LAK on r2SCAN geometries gives Ge-substituted BP (F-43m, 1.56% Ge occupancy on the P site, 6.7×10²⁰ cm⁻³) (periodically repeated neutral dopants, lattice constants fixed at the undoped r2SCAN values, no SOC) (remark: not checked against measurements) a number of valence-band holes per acceptor of 1.
TASK on r2SCAN+rVV10 geometries predicts that 2H-WS2 (space group P63/mmc) with Sb replacing 1% of the S atoms (3.7×10²⁰ cm⁻³) (bulk layered structure, periodically repeated neutral impurities, r2SCAN+rVV10 lattice of the pure host, spin-orbit coupling not included) (remark: not checked against measurements) has a number of valence-band holes per acceptor of 1.
TASK on r2SCAN geometries predicts that InAlP2 (P-4m2) with Zn on 6.25% of the In sites (6.8×10²⁰ cm⁻³) (ordered alloy, periodic array of neutral dopants, at the undoped r2SCAN lattice, no spin-orbit coupling) (remark: not checked against measurements) has a number of valence-band holes per acceptor of 1.